{"formula": "Co2Pd2Ni5", "sg": "C2/m", "xc": "r2SCAN", "density of states within about 0.4 eV of the Fermi energy [states/eV per atom]": 0.972, "spin polarization around the Fermi energy [%]": -73.33, "Voigt–Reuss–Hill shear modulus [GPa]": 79.42, "E_Hill [GPa]": 210.8, "maximum atom-resolved spin moment [Bohr magnetons]": 2.113, "isotropic Poisson ratio (VRH)": 0.327}
{"formula": "L12 Ni3Ge", "sg": "Pm-3m", "case": "Mn dopant on a Ge site (Mn_Ge), 1 in 8", "xc": "PBEsol", "density of states within about 0.4 eV of the Fermi energy [states/eV per atom]": 0.822, "spin polarization around the Fermi energy [%]": 4.33, "total spin moment per cell [Bohr magnetons]": 5.216, "maximum atom-resolved spin moment [Bohr magnetons]": 3.121}
{"formula": "Cu7Al", "sg": "Fm-3m", "case": "neutral Cu-on-Al antisite (Cu_Al), 32-atom cell", "xc": "MS-B86bl", "density of states within about 0.4 eV of the Fermi energy [states/eV per atom]": 0.294}
{"formula": "PuB12", "sg": "Fm-3m", "xc": "PBEsol", "density of states within about 0.4 eV of the Fermi energy [states/eV per atom]": 0.256, "spin polarization around the Fermi energy [%]": 29.60, "maximum atom-resolved spin moment [Bohr magnetons]": 3.983}
{"formula": "Hf6RuIn2", "sg": "P-62m", "case": "neutral Ru-on-Hf antisite (Ru_Hf) (14-fold site), 27-atom cell", "xc": "TM", "density of states within about 0.4 eV of the Fermi energy [states/eV per atom]": 0.842}
{"formula": "Ru2Ni2Cu3", "sg": "R3m", "case": "Ag dopant on a Ru site (Ag_Ru) (next to 6 Cu and 6 Ru), 12.5% Ag", "xc": "PBEsol", "density of states within about 0.4 eV of the Fermi energy [states/eV per atom]": 0.973}
{"formula": "quadruple perovskite CaCu3Mn4O12", "sg": "Im-3", "case": "neutral Ca-on-Cu antisite (Ca_Cu), 40-atom cell", "xc": "PBEsol", "density of states within about 0.4 eV of the Fermi energy [states/eV per atom]": 0.177, "spin polarization around the Fermi energy [%]": 1.61, "total spin moment per cell [Bohr magnetons]": 19, "maximum atom-resolved spin moment [Bohr magnetons]": 2.274}
{"formula": "PdNi5Te8", "sg": "F-43m", "xc": "HSE06", "density of states within about 0.4 eV of the Fermi energy [states/eV per atom]": 0.433}
{"formula": "Ge3Si6C", "sg": "Imm2", "case": "neutral missing Ge atom (v_Ge) (site 3 of 3), 50-atom cell", "xc": "HSE06", "remark": "doubtful: the average over energy may be far from the value at the Fermi level itself, and can even change the other way", "density of states within about 0.4 eV of the Fermi energy [states/eV per atom]": 0.018}
{"formula": "Ta3W", "sg": "R-3m", "case": "neutral Ta vacancy, 32-atom cell", "xc": "r2SCAN", "density of states within about 0.4 eV of the Fermi energy [states/eV per atom]": 0.980}
{"formula": "ZrPt6Zn5", "sg": "C2/m", "case": "neutral missing Zn atom (v_Zn) (site 1 of 3), 36-atom cell", "xc": "PBEsol", "remark": "doubtful", "density of states within about 0.4 eV of the Fermi energy [states/eV per atom]": 0.259}
{"formula": "HfFe4Pt", "sg": "F-43m", "case": "neutral Hf vacancy, 24-atom cell", "xc": "PBEsol", "density of states within about 0.4 eV of the Fermi energy [states/eV per atom]": 1.019, "spin polarization around the Fermi energy [%]": -18.08, "maximum atom-resolved spin moment [Bohr magnetons]": 2.114}
{"formula": "Sc3Pd2", "sg": "R-3", "xc": "HSE06", "density of states within about 0.4 eV of the Fermi energy [states/eV per atom]": 0.793}
{"formula": "Sc4CS3", "sg": "Cmmm", "xc": "LDA", "density of states within about 0.4 eV of the Fermi energy [states/eV per atom]": 0.309}
{"formula": "Hf6CuGa2", "sg": "P-62m", "case": "Ge dopant on a Ga site (Ge_Ga), 1 in 6", "xc": "PBEsol", "density of states within about 0.4 eV of the Fermi energy [states/eV per atom]": 0.932}
{"formula": "Hf4Bi2AsP", "sg": "P-3m1", "case": "neutral missing Hf atom (v_Hf) (next to 3 P), 32-atom cell", "xc": "LAK", "density of states within about 0.4 eV of the Fermi energy [states/eV per atom]": 0.414}
{"formula": "Nb4InTe4Se4", "sg": "F-43m", "case": "neutral Nb-on-Se antisite (Nb_Se), 52-atom cell", "xc": "MS1", "remark": "doubtful: the cells may differ in a second way, such as a distortion that only some of them made, so their differences needn't come from the stated change", "density of states within about 0.4 eV of the Fermi energy [states/eV per atom]": 0.433}
{"formula": "Nb4SnC2P", "sg": "P-6m2", "case": "Bi substituting for Sn, 1 in 4", "xc": "optB88-vdW", "density of states within about 0.4 eV of the Fermi energy [states/eV per atom]": 0.442}
{"formula": "Ti4C2PSe", "sg": "P-6m2", "case": "neutral P-on-Se antisite, 32-atom cell", "xc": "r2SCAN", "density of states within about 0.4 eV of the Fermi energy [states/eV per atom]": 0.430}
{"formula": "Ba2CuZn7", "sg": "P-4m2", "xc": "LDA", "density of states within about 0.4 eV of the Fermi energy [states/eV per atom]": 0.586}
{"formula": "Si5C", "sg": "P2/m", "case": "neutral missing C atom (v_C), 48-atom cell", "xc": "HSE06", "density of states within about 0.4 eV of the Fermi energy [states/eV per atom]": 0.118}
{"formula": "full-Heusler ScAu2Al", "case": "Pb dopant on an Al site (Pb_Al), 1 in 8", "xc": "mBEEF", "density of states within about 0.4 eV of the Fermi energy [states/eV per atom]": 0.367}
{"formula": "Pt2Al", "sg": "I4/mmm", "case": "neutral O interstitial, 27-atom cell", "xc": "HSE06", "density of states within about 0.4 eV of the Fermi energy [states/eV per atom]": 0.271}
{"formula": "Zr5N5O2", "sg": "C2/m", "case": "neutral interstitial N (N_i), 36-atom cell", "xc": "LDA", "density of states within about 0.4 eV of the Fermi energy [states/eV per atom]": 0.096}
{"formula": "Pd3CuGa2", "sg": "C2/c", "case": "Au dopant on a Cu site (Au_Cu), 1 in 4", "xc": "HSE06", "density of states within about 0.4 eV of the Fermi energy [states/eV per atom]": 0.210}
{"formula": "AgCu2Al", "sg": "P4mm", "case": "neutral missing Al atom (v_Al), 32-atom cell", "xc": "LDA", "density of states within about 0.4 eV of the Fermi energy [states/eV per atom]": 0.283}
{"formula": "CaZn", "sg": "Cmcm", "case": "neutral Ca vacancy, 24-atom cell", "xc": "PBEsol", "density of states within about 0.4 eV of the Fermi energy [states/eV per atom]": 0.771}
{"formula": "Cd3In", "sg": "P4/mmm", "case": "Zn dopant on an In site (Zn_In), under +0.8% of biaxial strain in the (001) plane, 12.5% Zn", "xc": "PBEsol", "remark": "doubtful", "density of states within about 0.4 eV of the Fermi energy [states/eV per atom]": 0.352}
{"formula": "VCr3", "sg": "P4/mmm", "case": "neutral Cr-on-vanadium antisite (Cr_V), 32-atom cell", "xc": "PBEsol", "density of states within about 0.4 eV of the Fermi energy [states/eV per atom]": 0.611}
{"formula": "Ti8GaC4", "sg": "I4/m", "case": "Zr substituting for Ti (site 2 of 2), 12.5% Zr", "xc": "HSE06", "density of states within about 0.4 eV of the Fermi energy [states/eV per atom]": 0.404}
{"formula": "ScFe4Al8", "sg": "I4/mmm", "case": "neutral Al vacancy (14-fold site), 26-atom cell", "xc": "LDA", "density of states within about 0.4 eV of the Fermi energy [states/eV per atom]": 0.690, "spin polarization around the Fermi energy [%]": -25.84, "total spin moment per cell [Bohr magnetons]": 10.08, "maximum atom-resolved spin moment [Bohr magnetons]": 1.405}
{"formula": "Ta15PbW16", "sg": "I4mm", "xc": "r²SCAN+SOC", "density of states within about 0.4 eV of the Fermi energy [states/eV per atom]": 0.680}